First-principles data

Calculations on an O atom (bonded to 3 In and 1 Ga; 3.38 Å from the defect) at an O vacancy holding one H (charge -1; as H on metal; the missing O was bonded to 2 Ga and 1 Zn; nearest metals In at 2.0 Å, In at 2.1 Å, In at 2.4 Å, Ga at 2.8 Å and Ga at 3.5 Å) in am-InGaZnO4 with HSE06 on r²SCAN geometries (remark: such values missed their lab check; a learned potential made the glass; it may ionize in a larger cell; metals trap two of the electrons, and in HSE06 such forms are almost never as stable as charge +1) yield a quadrupole coupling C_Q of ¹⁷O of -2.45 MHz.